DFT results

Pd7P2Te [I4/mmm] | DFT (r2SCAN) | heat of formation: -0.41 eV atom⁻¹
AgCuZnSiTe4 [I-4] | r2SCAN+rVV10 | energy spacing of the two uppermost valence bands: 0.00 eV